Simulation summary

According to r²SCAN + transition-state theory with a kT/h prefactor, a regular Si-Si bond near the interface of SiO2 on Si0.75Ge0.25(001) strained to Si (1.6 Å into the Si0.75Ge0.25 from interface 1, total charge 0, reaction: Si-Si + HCl → Si-Cl + H-Si) (remark: one path at one site in one model; more than one step, with one saddle converged; not checked against measurements) has an order of magnitude, log10(k/s⁻¹), of the forward rate with zero-point vibrational energy correction at 125 °C of -3.4, an order of magnitude, log10(k/s⁻¹), of the forward rate with zero-point vibrational energy correction at 400 °C of 3.5, a log10 of the ZPE-corrected reverse rate constant in s⁻¹ at 125 °C of 2.6 and a log10 of the ZPE-corrected reverse rate constant in s⁻¹ at 400 °C of 7.0.
According to HSE06 + transition-state theory with a kT/h prefactor, a Si dangling bond (backed by three O) near the interface of SiO2 on Si(001) (model 2) (2.6 Å into the amorphous SiO2 from interface 1, total charge 0, reaction: Si-H + NH3 → Si-NH2 + H2) (remark: one path at one site in one model; an end point may not be fully relaxed; more than one step, with one saddle converged; not checked against measurements) has an order of magnitude, log10(k/s⁻¹), of the forward rate with zero-point vibrational energy correction at 125 °C of -12.6, an order of magnitude, log10(k/s⁻¹), of the forward rate with zero-point vibrational energy correction at 400 °C of -1.9, a log10 of the ZPE-corrected reverse rate constant in s⁻¹ at 125 °C of -17.1 and a log10 of the ZPE-corrected reverse rate constant in s⁻¹ at 400 °C of -4.6.
According to HSE06 + transition-state theory with a kT/h prefactor, a regular Si-N bond near the interface of nitrided SiO2 on 4H-SiC(11-20) (0.8 Å into the 4H-SiC from interface 1, total charge 0, reaction: among the atoms of Si-N + HF, a step that breaks F-H and forms Si-F and N-H) (remark: one path at one site in one model; a more direct path may be much lower; not checked against measurements) has an order of magnitude, log10(k/s⁻¹), of the forward rate with zero-point vibrational energy correction at 125 °C of -5.6, an order of magnitude, log10(k/s⁻¹), of the forward rate with zero-point vibrational energy correction at 400 °C of 2.2, a log10 of the ZPE-corrected reverse rate constant in s⁻¹ at 125 °C of 1.0 and a log10 of the ZPE-corrected reverse rate constant in s⁻¹ at 400 °C of 6.1.